Relaxed structures from a DFT study of these cases:
- HfCl4 adsorbed on a full inhibitor layer of aniline (bound by aniline → C6H6N* + ½ H2; 4.0 per nm²) on Ru(0001), with a quarter layer of O in hcp hollows (2×2)
- the reaction HfCl4 → HfCl3* + Cl* at a full inhibitor layer of aniline (bound by aniline → C6H6N* + ½ H2; 4.0 per nm²) on Ru(0001), with a quarter layer of O in hcp hollows (2×2)
- HfCl4 adsorbed on a full inhibitor layer of aniline (bound by aniline → C6H6N* + ½ H2; 4.0 per nm²), less one molecule per cell, on Ru(0001), with a quarter layer of O in hcp hollows (2×2)
- the reaction HfCl4 → HfCl3* + Cl* at a full inhibitor layer of aniline (bound by aniline → C6H6N* + ½ H2; 4.0 per nm²), less one molecule per cell, on Ru(0001), with a quarter layer of O in hcp hollows (2×2)

They can include metastable forms and reference structures, such as a clean host or a free molecule. Learned potentials proposed many of the starting structures, and made any amorphous part.

A slab (C36Cl4H36HfN6O7Ru112), relaxed in r2SCAN+rVV10 with the first 56 atoms held:
202
Lattice="14.2712 0 0 -7.1356 12.3592 0 0 0 27.5" pbc="T T F"
Ru 4.077 0.589 6
Ru 11.213 0.589 6
Ru -0.51 1.471 6
Ru 6.626 1.471 6
Ru 2.039 2.354 6
Ru 9.174 2.354 6
Ru 4.587 3.237 6
Ru 11.723 3.237 6
Ru 0 4.12 6
Ru 7.136 4.12 6
Ru 2.548 5.003 6
Ru 9.684 5.003 6
Ru -2.039 5.885 6
Ru 5.097 5.885 6
Ru 0.51 6.768 6
Ru 7.645 6.768 6
Ru -4.078 7.651 6
Ru 3.058 7.651 6
Ru -1.529 8.534 6
Ru 5.607 8.534 6
Ru 1.019 9.417 6
Ru 8.155 9.417 6
Ru -3.568 10.299 6
Ru 3.568 10.299 6
Ru -1.019 11.182 6
Ru 6.116 11.182 6
Ru -5.606 12.065 6
Ru 1.529 12.065 6
Ru 5.606 0.294 8.126
Ru 12.742 0.294 8.126
Ru 1.019 1.177 8.126
Ru 8.155 1.177 8.126
Ru 3.568 2.06 8.126
Ru 10.703 2.06 8.126
Ru -1.019 2.943 8.126
Ru 6.116 2.943 8.126
Ru 1.529 3.826 8.126
Ru 8.665 3.826 8.126
Ru 4.078 4.708 8.126
Ru 11.213 4.708 8.126
Ru -0.51 5.591 8.126
Ru 6.626 5.591 8.126
Ru 2.039 6.474 8.126
Ru 9.174 6.474 8.126
Ru -2.549 7.357 8.126
Ru 4.587 7.357 8.126
Ru 0 8.239 8.126
Ru 7.136 8.239 8.126
Ru -4.587 9.122 8.126
Ru 2.548 9.122 8.126
Ru -2.039 10.005 8.126
Ru 5.097 10.005 8.126
Ru 0.51 10.888 8.126
Ru 7.645 10.888 8.126
Ru -4.077 11.771 8.126
Ru 3.058 11.771 8.126
Ru 4.095 0.578 10.243
Ru 11.205 0.617 10.241
Ru -0.51 1.506 10.247
Ru 9.177 2.353 10.241
Ru 4.576 3.223 10.248
Ru 0.006 4.117 10.24
Ru 5.107 5.882 10.216
Ru -4.074 7.637 10.231
Ru 3.58 10.267 10.233
Ru 6.121 11.177 10.228
Ru 1.514 12.065 10.23
Ru 6.626 1.46 10.256
Ru 2.052 2.377 10.28
Ru 11.726 3.193 10.267
Ru 7.149 4.136 10.254
Ru 2.532 4.989 10.262
Ru 9.661 5.005 10.256
Ru -2.039 5.902 10.256
Ru 0.516 6.784 10.261
Ru 7.665 6.758 10.25
Ru 3.059 7.667 10.268
Ru -1.518 8.497 10.278
Ru 5.593 8.558 10.262
Ru 1.031 9.401 10.261
Ru 8.166 9.438 10.282
Ru -3.589 10.266 10.251
Ru -1.007 11.187 10.263
Ru -5.617 12.036 10.258
Ru 4.098 4.743 12.24
Ru 12.758 0.287 12.256
Ru 1.011 1.154 12.305
Ru 8.173 1.152 12.304
Ru 6.108 2.968 12.315
Ru 8.651 3.878 12.318
Ru 11.214 4.702 12.307
Ru -0.502 5.583 12.268
Ru 6.665 5.608 12.301
Ru 9.112 6.406 12.335
Ru 4.604 7.338 12.294
Ru 7.108 8.22 12.287
Ru -2.034 10.006 12.303
Ru 0.502 10.926 12.334
Ru -4.081 11.751 12.255
Ru 3.073 11.76 12.273
Ru 5.695 0.275 12.353
Ru 3.538 2.13 12.369
Ru -1.101 2.859 12.398
Ru 1.639 3.79 12.44
Ru 2.071 6.488 12.354
Ru -2.455 7.324 12.406
Ru -0.068 8.14 12.396
Ru 2.632 9.124 12.406
Ru -4.632 9.199 12.394
Ru 5.082 9.991 12.412
Ru 10.779 2.03 12.474
Ru 7.747 10.866 12.461
O 4.087 0.542 13.487
O -0.02 4.138 13.516
O -4.129 7.587 13.499
O 0.997 9.381 13.519
O 6.143 11.257 13.588
N 3.56 10.426 13.684
O 9.122 2.408 13.751
H 10.446 4.572 14.008
H -2.836 9.741 14.038
H 0.375 1.762 14.132
N 12.048 2.312 14.136
N 2.745 3.038 14.104
N -1.226 7.568 14.125
N -5.427 10.159 14.136
Cl 5.098 5.857 14.2
O 5.893 2.921 14.339
H 6.602 8.635 14.315
Cl 7.233 0.009 14.432
H 3.454 3.633 14.531
H -4.818 10.885 14.511
H 12.328 1.445 14.591
H -1.014 6.68 14.581
N 1.994 6.834 14.692
H 1.084 7.292 14.694
H 2.665 7.598 14.737
C 11.296 4.543 14.762
C -2.022 9.76 14.811
C 1.126 1.383 14.859
H 10.051 0.24 15.028
C 2.312 2.102 15.047
Hf 7.575 2.623 15.086
C 11.877 3.309 15.1
C -1.346 8.568 15.098
C 3.653 10.587 15.063
C 7.315 8.535 15.154
C 8.435 9.361 15.22
H -3.539 6.493 15.444
H 4.493 8.654 15.377
H 0.37 4.836 15.492
H -2.587 11.71 15.501
H 6.931 12.235 15.624
C -3.038 5.569 15.707
C -2.053 10.797 15.741
C 3.291 11.803 15.662
C 0.716 0.427 15.79
Cl 8.14 4.771 15.894
C 2.131 6.017 15.868
C 4.16 9.563 15.867
C 3.105 1.823 16.167
C 1.188 5.042 16.174
H 6.12 7.074 16.165
C 6.981 7.724 16.23
H 4.047 2.347 16.29
C -0.728 8.424 16.345
C 12.336 3.11 16.407
C -5.075 9.367 16.395
H 3.909 7.02 16.524
H -4.205 10.006 16.46
H -0.218 7.496 16.59
H 12.772 2.152 16.674
C 3.194 6.241 16.742
C 1.489 0.185 16.917
C -2.541 5.375 16.987
C -1.412 10.659 16.964
C 3.418 11.973 17.033
C 2.687 0.882 17.093
C 4.29 9.739 17.234
Cl 7.354 1.66 17.276
C -2.022 4.132 17.34
C 1.33 4.29 17.333
C -0.763 9.464 17.264
C 7.744 7.727 17.389
H 10.25 0.552 17.482
H 0.612 3.507 17.541
C 8.854 8.558 17.466
H -5.968 11.811 17.645
H -2.608 6.172 17.717
H -1.407 11.481 17.669
H 4.703 8.941 17.841
C 3.916 10.943 17.825
C 3.324 5.489 17.902
H 3.305 0.686 17.962
C 2.391 4.506 18.202
H 7.482 7.074 18.211
H -0.263 9.344 18.218
H -1.673 3.961 18.351
H -4.805 8.577 18.362
H 4.153 5.681 18.572
H 4.015 11.078 18.895
H 2.496 3.905 19.097
